Relaxed structures from a DFT study of interstitial O near the interface of amorphous HfO2 on amorphous InGaZnO4

They can include metastable forms and reference structures, such as a clean host or a free molecule. Learned potentials proposed many of the starting structures, and made any amorphous part.

A periodic cell (Ga20Hf40In20O161Zn20, charge -2), relaxed in r2SCAN:
261
Lattice="11 0 0 0 11 0 0 0 26.3517" pbc="T T T"
O 7.941 1.156 0.06
O 6.099 8.437 0.101
In 1.731 9.415 0.306
O 5.182 0.116 0.445
O 4.396 5.767 0.375
O 3.466 8.34 0.62
Ga 0.883 4.311 0.695
O 10.414 5.634 0.831
Zn 5.159 2.076 0.865
In 9.686 2.098 0.961
O 0.218 8.018 1.126
O 7.649 9.904 1.524
Zn 6.926 7.521 1.633
O 7.195 5.46 1.669
O 1.849 5.354 1.91
In 9.682 9.538 1.861
In 4.828 9.7 1.906
O 0.7 10.378 1.916
O 0.708 2.781 1.955
Zn 7.299 0.73 2.066
O 3.638 2.286 2.123
Ga 9.015 5.547 2.15
In 3.669 6.658 2.138
In 1.963 1.069 2.237
O 8.765 7.499 2.234
O 6.418 2.472 2.332
Ga 0.657 6.737 2.421
O 9.255 3.699 2.558
O 9.237 0.942 2.754
O 5.332 7.867 2.813
O 3.126 10.392 2.839
Zn 3.04 3.902 2.955
Zn 6.324 4.332 3.07
O 2.021 7.756 3.059
O 5.84 0.02 3.408
O 4.562 5.105 3.366
Zn 5 1.792 3.611
O 10.411 5.964 3.581
Ga 1.622 9.504 3.567
In 0.097 3.877 3.767
O 10.295 9.261 3.911
Zn 8.399 2.481 3.969
O 1.225 0.64 4.277
O 1.929 4.181 4.53
O 7.553 6.115 4.547
In 9.041 7.623 4.499
In 10.174 0.291 4.653
O 7.013 3.432 4.818
In 5.658 7.277 4.834
O 7.246 8.726 4.907
Ga 6.765 10.442 4.866
O 4.21 2.756 5.011
O 10.188 2.64 5.177
O 3.588 6.81 5.177
O 8.168 0.656 5.286
O 1.89 9.248 5.396
In 3.693 4.746 5.573
Ga 7.254 4.864 5.884
In 1.886 0.281 6.263
O 5.924 0.101 6.372
O 5.626 5.57 6.384
Ga 2.949 8.037 6.397
Zn 4.975 2.084 6.536
O 9.812 7.436 6.47
O 10.821 10.591 6.565
O 4.852 8.506 6.679
Zn 0.292 8.65 6.842
Ga 10.593 2.978 6.957
Ga 7.626 0.979 7.084
O 3.577 0.983 7.308
O 8.291 4.88 7.419
O 0.022 4.675 7.486
O 1.659 7.253 7.483
Ga 4.616 10.256 7.475
O 3.26 4.324 7.644
Ga 9.741 6.031 7.599
O 0.867 1.789 7.665
O 6.426 2.279 7.745
Zn 5.497 6.973 7.741
O 2.812 9.672 7.677
O 9.122 2.141 7.761
Zn 1.729 5.444 8.093
O 8.315 10.651 8.193
In 10.303 0.366 8.501
O 7.131 7.253 8.733
Zn 2.411 1.937 8.809
In 7.765 3.439 8.93
O 0.376 9.465 8.91
O 5.53 10.363 9.078
Ga 4.195 4.475 9.292
O 4.458 6.376 9.271
In 7.379 9.195 9.256
O 10.123 6.618 9.366
Ga 2.2 9.662 9.41
Zn 5.505 1.302 9.507
O 4.016 2.632 9.662
O 6.087 4.446 10.059
Ga 10.703 8.267 10.116
O 2.209 0.319 10.164
O 2.381 5.286 10.189
O 3.583 8.751 10.201
O 7.16 1.906 10.303
O 10.037 0.944 10.472
O 8.944 3.912 10.631
In 6.288 6.555 10.57
Ga 3.109 7 10.612
O 9.118 9.044 10.654
Ga 9.576 5.62 10.82
O 1.395 2.573 11.001
O 1.283 7.881 11.026
O 6.415 8.733 11.142
Ga 4.835 9.787 11.164
O 5.069 0.597 11.423
In 8.257 0.551 11.369
Zn 0.675 0.663 11.491
In 3.365 1.749 11.565
Zn 6.73 3.284 11.706
Ga 1.681 4.25 11.654
O 8.136 6.381 11.667
O 10.973 5.114 11.903
O 4.536 6.649 11.926
O 3.479 3.808 12.225
In 9.797 3.155 12.457
O 0.318 9.985 12.535
In 8.491 8.403 12.581
O 7.894 2.104 12.906
Ga 4.449 5.128 12.915
Ga 1.024 8.331 12.927
O 4.167 9.334 12.851
O 8.04 10.458 13.075
O 6.181 4.454 13.183
O 10.764 1.551 13.256
O 10.36 7.469 13.312
O 2.64 0.963 13.355
O 1.983 6.705 13.418
Zn 5.47 8.164 13.493
O 1.187 3.912 13.619
Zn 7.736 5.733 13.704
O 7.169 7.562 13.895
Zn 10.279 10.705 13.929
O 9.376 4.566 13.986
Hf 0.212 5.705 14.094
Zn 3.255 10.294 14.187
Hf 1.44 2.103 14.457
Hf 7.425 0.941 14.637
O 4.245 5.493 14.734
O 1.804 8.84 14.749
O 5.662 2.237 15.099
Hf 2.964 7.13 15.245
Hf 5.664 4.216 15.414
O 4.695 8.18 15.351
O 8.991 10.863 15.39
O 0.689 0.308 15.528
O 8.448 2.341 15.717
O 7.342 5.178 15.685
O 6.092 10.808 15.731
O 2.896 2.599 15.849
O 1.641 5.651 15.806
O 0.118 2.784 15.944
O 10.197 6.006 15.886
O 3.356 10.701 16.083
Hf 9.198 4.254 16.187
Hf 4.527 1.24 16.538
Hf 10.021 1.149 16.564
Hf 1.307 9.728 16.717
Hf 5.842 9.021 16.769
O 7.527 8.04 16.923
O 2.399 7.841 17.13
O 10.797 8.253 17.122
O 5.385 4.285 17.351
Hf 0.599 6.407 17.426
Hf 1.776 3.347 17.468
O 10.896 4.345 17.639
O 10.494 10.6 17.82
O 5.106 7.403 17.925
O 5.872 1.476 18.032
O 8.323 4.612 17.954
Hf 6.762 6.102 18.14
Hf 9.047 8.756 18.136
O 9.347 1.981 18.289
O 3.481 2.269 18.262
O 2.248 10.268 18.354
O 2.123 5.147 18.535
O 5.112 9.933 18.504
O 7.97 10.407 18.552
O 1.035 1.991 18.661
Hf 3.555 8.509 19
Hf 5.233 3.216 19.155
O 8.132 7.184 19.193
Hf 9.853 3.779 19.296
O 10.609 6.143 19.304
Hf 9.696 0.428 19.638
Hf 6.336 0.26 19.738
Hf 2.571 0.847 19.686
O 5.865 5.298 19.698
O 1.682 7.785 19.681
O 9.991 8.946 19.964
O 6.869 2.518 20.156
O 4.582 1.286 20.362
Hf 1.409 5.779 20.361
O 8.655 4.785 20.512
O 0.537 0.169 20.6
O 4.279 7.606 20.634
O 3.027 9.938 20.599
O 9.729 2.209 20.743
O 0.441 4.054 20.718
O 4.167 3.842 20.77
O 8.132 0.189 20.913
Hf 9.283 6.694 20.904
Hf 0.81 9.131 21.03
O 2.285 2.004 21.38
O 6.016 9.93 21.415
Hf 4.704 5.737 21.578
Hf 7.571 3.556 21.732
O 0.184 7.04 21.735
Hf 0.398 2.262 21.89
O 7.946 7.848 21.851
O 2.572 5.956 21.967
Hf 4.219 9.234 22.232
Hf 4.152 2.346 22.31
O 6.545 5.217 22.27
Hf 7.931 9.796 22.392
O 2.099 8.717 22.587
O 10.093 9.564 22.555
O 4.073 0.242 22.806
O 8.983 5.639 22.825
O 6.195 2.447 22.857
O 5.123 7.394 23.041
O 8.787 2.879 23.21
O 4.175 4.311 23.181
O 0.623 0.828 23.444
Hf 1.56 6.992 23.442
O 0.456 3.417 23.517
Hf 7.276 6.748 23.551
O 8.537 0.134 24.006
O 7.24 8.804 24.095
O 3.283 2.125 24.261
Hf 9.725 4.446 24.318
O 4.026 9.281 24.439
Hf 10.422 10.421 24.373
O 6.147 0.371 24.584
Hf 7.366 2.037 24.562
O 0.127 6.047 24.57
O 2.994 6.374 24.659
Hf 4.137 0.247 24.842
O 5.923 5.891 24.864
O 0.643 8.661 24.892
Hf 1.244 2.035 25.021
Hf 3.991 4.41 25.143
O 8.532 6.441 25.205
Hf 4.625 7.473 25.31
O 8.189 3.733 25.471
O 5.57 3.138 25.669
Hf 10.192 7.314 25.843
Hf 7.279 10.066 25.794
O 10.82 0.774 25.914
O 10.73 3.325 25.905
O 2.258 3.712 25.948
O 9.303 9.276 25.887
O 2.399 0.383 26.036
Zn 6.791 4.835 26.258

A periodic cell (Ga20Hf40In20O161Zn20), relaxed in r2SCAN:
261
Lattice="11 0 0 0 11 0 0 0 26.3517" pbc="T T T"
O 7.853 1.055 0.044
O 6.067 8.413 0.07
In 1.745 9.34 0.205
O 5.182 0.109 0.439
O 4.394 5.746 0.426
Ga 0.902 4.379 0.717
O 3.454 8.294 0.667
In 9.487 2.213 0.873
O 10.401 5.631 0.92
Zn 5.264 2.036 1.001
O 0.241 8.004 1.089
O 7.627 9.788 1.513
Zn 7.043 7.583 1.575
O 7.221 5.48 1.69
In 4.846 9.607 1.804
In 9.719 9.633 1.825
O 0.769 10.338 1.807
In 1.917 1.073 1.914
O 0.868 2.93 2.035
O 1.883 5.43 1.958
Zn 7.307 0.617 2.067
O 3.705 2.165 2.21
In 3.668 6.654 2.216
O 6.685 2.456 2.346
Ga 9.016 5.547 2.289
O 8.85 7.507 2.287
Ga 0.67 6.805 2.437
O 9.309 0.826 2.562
O 9.245 3.682 2.686
O 5.421 7.803 2.745
Zn 2.914 3.787 2.849
Zn 6.203 4.245 2.828
O 3.21 10.462 2.836
O 1.976 7.876 3.126
O 4.512 4.889 3.351
O 5.866 10.895 3.362
Ga 1.577 9.662 3.545
Zn 4.254 0.947 3.74
O 10.511 5.975 3.651
In 0.143 3.901 3.822
Zn 8.074 2.558 3.92
O 10.4 9.354 3.905
O 1.229 0.67 4.072
O 7.78 6.045 4.495
In 9.212 7.666 4.501
In 10.197 0.451 4.551
O 2.051 4.083 4.613
In 5.906 7.342 4.717
O 3.754 6.909 4.783
Ga 6.858 10.472 4.814
O 7.41 8.767 4.933
O 6.68 3.386 5.08
O 8.173 0.793 5.174
O 10.222 2.648 5.171
O 3.773 1.591 5.439
In 3.811 4.91 5.389
O 2.019 9.477 5.417
Ga 7.278 4.917 5.871
Ga 3.04 8.075 5.959
In 2.013 0.663 6.094
O 5.727 5.866 6.233
O 6.047 0.07 6.353
Zn 5.179 2.471 6.357
O 9.934 7.58 6.496
O 10.957 10.812 6.481
O 4.752 8.527 6.646
Zn 0.418 8.857 6.722
Ga 10.625 3.035 6.92
Ga 7.691 0.979 7.051
O 4.062 3.969 7.213
O 0.003 4.806 7.21
O 1.905 7.397 7.227
O 8.301 4.931 7.415
Ga 4.871 10.189 7.439
O 1.01 1.979 7.647
Ga 9.707 6.135 7.565
O 9.194 2.169 7.746
Zn 1.645 5.632 7.707
O 3.126 10.712 7.701
O 6.485 2.228 7.761
Zn 5.428 7.037 7.755
O 8.451 10.609 8.057
In 10.393 0.394 8.435
O 7.101 7.288 8.683
O 0.617 9.492 8.785
In 7.842 3.431 8.922
Ga 4.407 4.336 9.033
O 5.723 10.37 9.048
Zn 2.003 2.383 9.234
O 2.384 4.631 9.191
O 4.379 6.29 9.213
In 7.552 9.194 9.241
O 10.256 6.641 9.314
Ga 2.386 10 9.253
Zn 5.543 1.311 9.471
O 4 2.549 9.569
O 6.151 4.452 9.949
Ga 10.9 8.316 10.044
O 3.66 8.866 9.961
O 2.158 0.437 10.314
O 7.19 1.942 10.313
O 1.994 5.536 10.295
O 10.094 0.891 10.407
In 6.316 6.555 10.531
Ga 3.156 7.136 10.522
O 9.068 3.926 10.569
O 9.272 9.004 10.576
Ga 9.643 5.656 10.778
O 1.33 2.687 11.063
O 1.393 7.925 11.073
O 6.496 8.741 11.095
Ga 4.92 9.795 11.11
O 5.104 0.608 11.376
In 8.32 0.614 11.375
Zn 0.647 0.619 11.579
In 3.417 1.783 11.578
O 8.172 6.391 11.594
Zn 6.723 3.284 11.706
Ga 1.641 4.311 11.839
O 4.534 6.709 11.824
O 10.929 5.163 11.998
O 3.482 3.909 12.094
In 9.794 3.21 12.493
In 8.549 8.403 12.517
O 0.274 9.953 12.578
O 4.184 9.344 12.771
O 7.901 2.132 12.91
Ga 4.45 5.206 12.862
Ga 1.036 8.321 12.962
O 8.096 10.462 13.036
O 6.17 4.501 13.114
O 10.74 1.547 13.228
O 2.653 1.002 13.347
O 1.973 6.669 13.444
O 10.362 7.483 13.369
Zn 5.502 8.236 13.505
O 1.17 3.906 13.683
Zn 7.731 5.756 13.723
O 7.194 7.584 13.825
Zn 10.211 10.687 13.946
O 9.347 4.581 14.035
Zn 3.273 10.292 14.15
Hf 0.171 5.734 14.167
Hf 1.406 2.062 14.495
Hf 7.397 0.957 14.645
O 4.237 5.509 14.685
O 1.833 8.839 14.736
O 5.631 2.249 15.072
Hf 2.963 7.125 15.262
O 4.692 8.198 15.328
Hf 5.632 4.226 15.409
O 8.939 10.865 15.41
O 0.644 0.297 15.526
O 8.4 2.341 15.739
O 7.306 5.184 15.691
O 6.06 10.815 15.716
O 1.615 5.665 15.84
O 2.855 2.601 15.857
O 10.157 6.015 15.944
O 0.067 2.775 15.953
O 3.327 10.718 16.053
Hf 9.166 4.248 16.225
Hf 4.496 1.253 16.527
Hf 9.977 1.141 16.588
Hf 1.298 9.725 16.718
Hf 5.822 9.03 16.781
O 7.504 8.05 16.921
O 2.393 7.851 17.137
O 10.793 8.259 17.134
O 5.325 4.263 17.331
Hf 1.741 3.345 17.49
Hf 0.584 6.413 17.468
O 10.866 4.337 17.662
O 10.466 10.599 17.838
O 5.078 7.399 17.915
O 5.831 1.464 18.029
O 8.28 4.604 17.982
Hf 9.025 8.755 18.138
Hf 6.737 6.104 18.15
O 9.317 1.986 18.311
O 3.445 2.264 18.267
O 2.235 10.265 18.35
O 5.084 9.919 18.518
O 2.096 5.138 18.56
O 7.944 10.403 18.559
O 1.003 1.982 18.677
Hf 3.531 8.494 19.012
Hf 5.192 3.207 19.152
O 8.107 7.177 19.191
Hf 9.82 3.786 19.326
O 10.576 6.117 19.331
Hf 9.656 0.428 19.649
Hf 6.295 0.251 19.746
Hf 2.542 0.838 19.686
O 5.831 5.278 19.693
O 1.648 7.764 19.679
O 9.963 8.915 19.977
O 6.826 2.497 20.152
O 4.543 1.274 20.368
Hf 1.381 5.764 20.387
O 0.498 0.166 20.615
O 8.631 4.784 20.565
O 2.984 9.919 20.609
O 0.42 4.033 20.736
O 4.252 7.588 20.654
O 9.675 2.208 20.78
O 4.141 3.834 20.787
O 8.093 0.18 20.919
Hf 9.254 6.704 20.918
Hf 0.781 9.119 21.04
O 2.256 1.997 21.38
O 5.972 9.924 21.433
Hf 4.668 5.719 21.591
Hf 7.51 3.533 21.727
O 0.16 7.026 21.754
O 7.882 7.834 21.841
Hf 0.372 2.236 21.88
O 2.545 5.935 21.995
Hf 4.107 2.337 22.317
O 6.514 5.209 22.275
Hf 4.171 9.226 22.252
Hf 7.893 9.784 22.386
O 2.073 8.689 22.596
O 10.065 9.558 22.556
O 4.017 0.223 22.825
O 6.137 2.417 22.861
O 8.969 5.685 22.884
O 5.09 7.395 23.09
O 4.154 4.296 23.212
O 8.668 2.935 23.277
O 0.613 0.82 23.45
O 0.377 3.4 23.528
Hf 1.524 6.971 23.463
Hf 7.248 6.734 23.552
O 8.51 0.125 23.999
O 7.274 8.763 24.104
O 3.246 2.12 24.275
Hf 9.689 4.43 24.356
Hf 10.389 10.432 24.364
O 6.114 0.303 24.534
O 3.939 9.274 24.508
Hf 7.269 2.013 24.586
O 0.091 6.028 24.62
O 2.951 6.348 24.699
Hf 4.115 0.253 24.854
O 5.893 5.831 24.869
O 0.605 8.637 24.868
Hf 1.198 2.073 25.011
Hf 4.027 4.365 25.182
O 8.474 6.338 25.291
Hf 4.582 7.426 25.317
O 5.574 3.045 25.704
O 8.259 3.594 25.659
Hf 7.265 10.036 25.77
O 10.767 0.835 25.902
Hf 10.149 7.289 25.881
O 9.3 9.267 25.897
O 10.761 3.37 25.954
O 2.279 3.7 26.004
O 2.375 0.415 26.1
Zn 6.94 4.926 26.225

A periodic cell (Ga20Hf40In20O161Zn20, charge -2), relaxed in r2SCAN:
261
Lattice="11 0 0 0 11 0 0 0 26.3517" pbc="T T T"
O 7.909 0.977 0.009
O 6.117 8.345 0.111
In 1.792 9.273 0.215
O 5.228 0.03 0.448
O 4.443 5.687 0.43
Ga 0.952 4.317 0.714
O 3.511 8.243 0.685
In 9.484 2.166 0.836
O 10.452 5.586 0.856
Zn 5.314 1.98 0.992
O 0.274 7.949 1.099
O 7.673 9.765 1.537
Zn 7.044 7.476 1.617
O 7.26 5.403 1.718
In 9.756 9.548 1.828
O 0.823 10.273 1.829
In 1.991 1.005 1.92
In 4.894 9.559 1.857
O 1.004 2.877 2.033
O 1.918 5.388 1.95
Zn 7.322 0.566 2.095
O 3.785 2.095 2.246
O 6.8 2.427 2.191
Ga 9.083 5.508 2.22
In 3.736 6.565 2.241
O 8.868 7.453 2.281
Ga 0.728 6.766 2.453
O 9.331 0.854 2.621
O 9.39 3.652 2.568
O 5.442 7.748 2.813
Zn 2.99 3.733 2.862
O 3.277 10.436 2.894
Zn 6.312 4.151 2.99
O 2.053 7.814 3.129
O 4.561 4.823 3.409
O 5.894 10.89 3.428
O 10.536 5.928 3.626
Ga 1.66 9.594 3.562
Zn 4.315 0.971 3.834
Zn 8.299 2.452 3.789
In 0.209 3.853 3.787
O 10.4 9.285 3.895
O 1.265 0.579 4.081
In 9.205 7.632 4.54
In 10.233 0.362 4.576
O 2.091 4.008 4.598
O 7.771 6.088 4.595
O 6.981 3.425 4.771
In 5.906 7.221 4.806
O 3.776 6.788 4.901
Ga 6.847 10.435 4.905
O 7.375 8.725 4.998
O 8.218 0.698 5.207
O 10.307 2.626 5.176
O 2.093 9.374 5.423
O 3.741 1.683 5.524
In 3.793 4.768 5.514
Ga 7.392 4.783 5.882
In 2.031 0.531 6.078
Ga 3.057 7.954 6.078
O 5.742 5.568 6.294
O 5.988 0.084 6.425
O 10.015 7.502 6.501
O 10.979 10.686 6.469
O 4.819 8.39 6.697
Zn 0.478 8.758 6.794
Zn 4.912 2.127 6.91
Ga 10.76 3.055 6.922
Ga 7.761 1.064 7.017
O 0.212 4.754 7.447
O 8.484 4.895 7.369
O 1.923 7.387 7.387
O 1.089 1.87 7.549
O 6.686 2.473 7.504
Ga 4.902 10.043 7.491
O 3.468 4.465 7.578
Ga 9.891 6.079 7.621
O 9.325 2.169 7.738
O 3.148 10.591 7.691
Zn 5.528 6.837 7.76
Zn 1.92 5.553 8.076
O 8.423 10.667 8.063
In 10.41 0.361 8.388
O 7.127 7.339 8.697
O 4.252 2.385 8.843
O 0.595 9.505 8.828
In 8.011 3.442 8.942
Zn 2.297 2.137 8.988
O 5.721 10.329 9.092
Ga 4.523 4.313 9.293
O 4.52 6.281 9.316
In 7.57 9.226 9.274
Ga 2.38 9.914 9.274
O 10.203 6.656 9.412
Zn 5.624 1.22 9.571
O 6.4 4.528 9.805
O 3.679 8.812 9.958
O 2.227 5.493 10.08
Ga 10.854 8.341 10.103
O 2.327 0.453 10.238
O 10.198 0.957 10.329
O 7.249 1.915 10.253
Ga 3.131 7.087 10.54
In 6.306 6.6 10.553
O 9.249 9.12 10.616
O 1.627 2.783 10.72
O 9.104 3.902 10.709
Ga 9.567 5.654 10.882
O 1.389 7.931 11.027
Ga 4.867 9.803 11.121
O 4.426 3.709 11.201
O 6.474 8.798 11.166
O 5.091 0.623 11.398
In 8.492 0.755 11.4
Ga 1.534 4.461 11.417
Zn 0.765 0.828 11.455
In 3.45 1.864 11.589
O 8.119 6.498 11.61
Zn 6.541 3.318 11.659
O 4.45 6.636 11.909
O 10.955 5.181 12.061
O 0.538 10.103 12.379
In 8.455 8.48 12.555
O 4.008 9.39 12.729
Ga 4.214 4.976 12.753
O 7.847 2.177 12.898
In 9.65 3.346 12.895
Ga 1.078 8.443 12.891
O 2.536 4.065 12.987
O 0.012 1.755 13.107
O 5.984 4.443 13.244
O 8.439 10.609 13.152
O 10.318 7.715 13.277
O 2.721 1.207 13.393
O 1.857 6.791 13.44
Zn 5.265 8.166 13.431
Zn 10.419 10.84 13.726
Zn 7.288 5.903 13.803
O 7.03 7.771 13.853
O 8.976 5.025 13.965
Zn 3.168 10.419 14.126
Hf 0.061 5.96 14.173
Hf 1.694 2.638 14.378
O 0.145 3.962 14.424
O 4.168 5.639 14.609
Hf 7.441 1.008 14.719
O 1.863 8.912 14.727
O 5.843 2.301 15.196
Hf 2.933 7.184 15.207
O 4.641 8.287 15.327
O 0.192 10.799 15.433
O 8.812 2.486 15.481
Hf 5.317 4.226 15.469
O 5.931 10.83 15.64
O 3.314 3.033 15.756
O 7.031 5.274 15.845
O 1.56 5.775 15.764
O 8.598 10.961 15.848
O 10.077 6.199 15.982
O 3.155 10.931 16.015
Hf 9.034 4.464 16.077
O 0.883 2.117 16.164
Hf 4.567 1.25 16.51
Hf 10.055 1.104 16.561
Hf 5.856 9.027 16.728
Hf 1.302 9.712 16.687
O 7.554 8.094 16.878
O 2.418 7.856 17.137
O 10.84 8.271 17.217
O 10.858 4.184 17.381
O 5.256 4.264 17.443
Hf 0.601 6.401 17.434
Hf 1.839 3.265 17.555
O 8.303 4.578 17.933
O 5.112 7.393 17.876
O 10.491 10.63 17.948
O 5.881 1.437 18.05
Hf 6.702 6.04 18.084
Hf 9.038 8.755 18.127
O 3.45 2.111 18.22
O 9.345 1.964 18.293
O 2.244 10.27 18.365
O 2.07 5.115 18.519
O 5.1 9.911 18.473
O 7.957 10.367 18.682
O 1.044 2.161 18.982
Hf 3.54 8.493 18.981
O 8.119 7.131 19.12
Hf 5.227 3.16 19.183
Hf 9.898 3.779 19.204
O 10.605 5.973 19.244
Hf 9.633 0.471 19.66
Hf 2.553 0.798 19.718
O 5.848 5.247 19.707
O 1.661 7.73 19.672
Hf 6.323 0.212 19.771
O 9.971 8.725 20.002
O 6.856 2.461 20.176
O 4.559 1.242 20.379
Hf 1.415 5.734 20.377
O 8.659 4.744 20.462
O 0.466 0.12 20.639
O 4.273 7.554 20.623
O 3.016 9.881 20.614
O 9.657 2.259 20.772
O 4.122 3.788 20.771
O 0.428 4.057 20.798
Hf 9.27 6.662 20.823
O 8.112 0.175 21.003
Hf 0.765 9.066 21.033
O 6.004 9.848 21.419
O 2.295 1.917 21.47
Hf 4.725 5.674 21.554
Hf 7.659 3.485 21.712
O 0.182 6.947 21.723
Hf 0.396 2.24 21.849
O 7.93 7.747 21.847
O 2.595 5.891 21.977
Hf 4.2 9.158 22.233
Hf 4.159 2.289 22.324
O 6.555 5.127 22.259
Hf 7.928 9.707 22.39
O 2.089 8.636 22.582
O 10.097 9.473 22.567
O 4.071 0.158 22.83
O 8.978 5.518 22.836
O 6.211 2.377 22.85
O 5.127 7.318 23.064
O 4.195 4.241 23.201
O 8.76 2.824 23.297
O 0.613 0.782 23.447
Hf 1.575 6.907 23.434
O 0.439 3.355 23.534
Hf 7.29 6.638 23.533
O 8.54 0.036 23.997
O 7.279 8.69 24.107
O 3.305 2.058 24.291
Hf 9.727 4.38 24.355
Hf 10.427 10.38 24.362
O 6.15 0.247 24.539
O 3.983 9.2 24.503
Hf 7.321 1.948 24.56
O 0.133 5.983 24.577
O 2.998 6.305 24.697
Hf 4.158 0.182 24.853
O 5.944 5.775 24.881
O 0.65 8.594 24.876
Hf 1.231 2.013 24.998
Hf 4.058 4.314 25.163
O 8.547 6.287 25.233
Hf 4.64 7.371 25.325
O 8.282 3.548 25.646
O 5.613 3.013 25.701
Hf 7.3 9.973 25.778
O 10.812 0.768 25.911
Hf 10.202 7.237 25.855
O 9.332 9.204 25.905
O 10.806 3.301 25.957
O 2.316 3.658 25.98
O 2.423 0.348 26.109
Zn 6.886 4.782 26.283
